Calculated properties

At the PBEsol level, cadmium incorporated on the silver sublattice (Cd(Ag)) in AgCuIn₄ intermetallic [I422] (1 out of 4) shows a mean density of states in a window of roughly ±0.4 eV centred on EF of 0.366 states/eV per atom.
According to PBE, Ir₄Pt₂NiPdSi₈ [Cm] has a mean density of states in a window of roughly ±0.4 eV centred on EF of 0.214 states/eV per atom.
According to PBE, ZrTa₆C₇ (zirconium tantalum carbide) [R-3m] has a mean density of states in a window of roughly ±0.4 eV centred on EF of 0.290 states/eV per atom.
According to PBE, KCo₂In₉ intermetallic [P6/mmm] has a mean density of states in a window of roughly ±0.4 eV centred on EF of 0.372 states/eV per atom.
At the PBE level, a neutral N-on-C antisite in Hf2Zr2CN3 [P-3m1] (32-atom cell) shows a mean density of states in a window of roughly ±0.4 eV centred on EF of 0.262 states/eV per atom.
At the RPBE level, Hf₃NbN₄ (hafnium niobium nitride) [Pm-3m] shows a mean density of states in a window of roughly ±0.4 eV centred on EF of 0.383 states/eV per atom.
According to PW91, Ru₂ZnSi (ruthenium zinc silicide) [P4/mmm] has a mean density of states in a window of roughly ±0.4 eV centred on EF of 0.757 states/eV per atom.
According to r²SCAN+D3(BJ), sulfur incorporated on the carbon sublattice (S(C)) in Re₂C (rhenium carbide) [P6₃/mmc] (1 out of 8) has a mean density of states in a window of roughly ±0.4 eV centred on EF of 0.259 states/eV per atom.
According to r²SCAN, a neutral hydrogen interstitial (Hᵢ) in TiW₂B₆ (titanium tungsten boride) [R-3m] (36-atom host supercell) has a mean density of states in a window of roughly ±0.4 eV centred on EF of 0.353 states/eV per atom.
At the PBE level, lead incorporated on the antimony sublattice (Pb(Sb)) in LaSbTe [P4/nmm] (1 out of 8) (remark: doubtful) shows a mean density of states in a window of roughly ±0.4 eV centred on EF of 0.266 states/eV per atom.
According to AM05, Cd substituting for Li in LiAuSn2 [P-3m1] (1 in 9) has a mean density of states in a window of roughly ±0.4 eV centred on EF of 0.336 states/eV per atom.
At the r²SCAN+D3(BJ) level, magnesium [Im-3m] shows a mean density of states in a window of roughly ±0.4 eV centred on EF of 0.411 states/eV per atom, a C11 of 32.38 GPa, a C12 of 45.20 GPa and a C44 of 43.39 GPa.
At the LDA level, lead incorporated on the aluminum sublattice (Pb(Al)) (next to 1 Cu and 3 Ru) in RuCuAl₄ intermetallic [R-3m] (1 out of 16) (remark: doubtful: the average over energy may be far from the value at the Fermi level itself, and can even change the other way) shows a mean density of states in a window of roughly ±0.4 eV centred on EF of 0.381 states/eV per atom.
According to PBEsol, Zr₃NbC₄ (zirconium niobium carbide) [R-3m] has a mean density of states in a window of roughly ±0.4 eV centred on EF of 0.246 states/eV per atom.
According to PBE, ZrNiAl intermetallic [P-62m] has a mean density of states in a window of roughly ±0.4 eV centred on EF of 0.562 states/eV per atom.
At the PBE+rVV10L level, phosphorus incorporated on the nitrogen sublattice (P(N)) (next to 1 Hf and 5 Zr) in HfZr₂N₃ (hafnium zirconium nitride) [I4/mmm] (1 out of 15) shows a mean density of states in a window of roughly ±0.4 eV centred on EF of 0.319 states/eV per atom.
According to r²SCAN+rVV10, lead incorporated on the rhenium sublattice (Pb(Re)) in Ti₂ReB₂ (titanium rhenium boride) [P4/mbm] (1 out of 6) has a mean density of states in a window of roughly ±0.4 eV centred on EF of 0.278 states/eV per atom.
According to PBE, In substituting for Sn (site 2 of 2) in Sn2Si3Ge5 [Cm] (1 in 6) has a mean density of states in a window of roughly ±0.4 eV centred on EF of 0.107 states/eV per atom.
At the PBEsol level, ZrTaNbVC₄ [R3m] shows a mean density of states in a window of roughly ±0.4 eV centred on EF of 0.374 states/eV per atom.
According to optB86b-vdW, bismuth incorporated on the selenium sublattice (Bi(Se)) (next to 3 Ta) in TaMoSe₄ (tantalum molybdenum selenide) [P-6m2] (1 out of 16) has a mean density of states in a window of roughly ±0.4 eV centred on EF of 0.311 states/eV per atom.
At the PBE level, Si₂CGe [R3m] shows a mean density of states in a window of roughly ±0.4 eV centred on EF of 0.212 states/eV per atom.
According to PBEsol, Cr3Si [Pm-3n] has a mean density of states in a window of roughly ±0.4 eV centred on EF of 0.682 states/eV per atom.
At the LDA level, cadmium incorporated on the aluminum sublattice (Cd(Al)) (next to 9 Al and 3 Mo) in MoAl₅ intermetallic [P-1] (1 out of 30) shows a mean density of states in a window of roughly ±0.4 eV centred on EF of 0.220 states/eV per atom.
According to PBE+D3(BJ), bromine incorporated on the selenium sublattice (Br(Se)) in WVS₃Se [P3m1] (1 out of 4) has a mean density of states in a window of roughly ±0.4 eV centred on EF of 0.315 states/eV per atom.